Compound & Space group & Functional & Shear modulus [GPa] & Young's modulus [GPa] & measured \\
\hline
In₃₁NbSe₃₂ & R3m, #160 & r2SCAN+rVV10 & 17 & 43 & - \\
NiCu₂Au₁₃ & I4/mmm, #139 & DFT (r2SCAN) & 25 & 71 & - \\
Ni₅SiTe₂ & I4/mmm, #139 & DFT (r2SCAN) & 27 & 63 & - \\
RbZr₂S₄ & P2₁/m, #11 & DFT (r2SCAN) & 21 & 53 & - \\
Zr₂AlSi & Amm2, #38 & DFT (r2SCAN) & 80 & 199 & - \\
Cd₇Zn₂₄GeSiTe₃₁ & R3m, #160 & DFT (r2SCAN) & 22 & 57 & - \\
SrNb₂O₄ & Pnma, #62 & DFT (r2SCAN) & 86 & 222 & - \\
CsGa3Te4 & P2/m & r2SCAN+rVV10 & 8 & 20 & - \\
Sr6O5 & P-1 & r2SCAN+rVV10 & 48 & 118 & - \\
Ag7Ga8MoTe4S12 & P1 & DFT (r2SCAN) & 17 & 47 & - \\
TlSn₂Sb & I4̄2d, #122 & DFT (r2SCAN) & 16 & 42 & - \\
Cs₂ZnSnS₄ & C2, #5 & r2SCAN+rVV10 & 8 & 21 & - \\
V₄Au₂C₃ & C2/m, #12 & DFT (r2SCAN) & 84 & 221 & - \\
InGa₂AlO₆ & P2₁/m, #11 & DFT (r2SCAN) & 71 & 187 & - \\
PbGd15O24 & R-3 & DFT (r2SCAN) & 56 & 148 & - \\
ZnRe3N6 & P63/mcm & DFT-PBEsol & 66 & 177 & - \\
ThPaO₄ & Fd3̄m, #227 & DFT (r2SCAN) & 94 & 242 & - \\
ScZr₂Pt₂ & I4/mmm, #139 & DFT-PBEsol & 55 & 148 & - \\
L10 CoPt & P4/mmm & DFT (r2SCAN) & 98 & 258 & CoPt (phase not stated): Young's modulus = 196.13 GPa (tempered after quenching, partly ordered) \\
Co₃Mn₄O₁₄ & P4₂/mnm, #136 & r2SCAN+U+rVV10 & 98 & 262 & - \\
Ta₂NiRh₂Ir₃ & P4̄m2, #115 & DFT (r2SCAN) & 174 & 439 & - \\
NiRh₂ & P6₃/mmc, #194 & DFT (r2SCAN) & 98 & 259 & - \\
NaGe₃₀MoTe₈Se₂₄ & R3m, #160 & r2SCAN+rVV10 & 23 & 56 & - \\
KTaTe₂ & P6₃/mmc, #194 & r2SCAN+rVV10 & 34 & 84 & - \\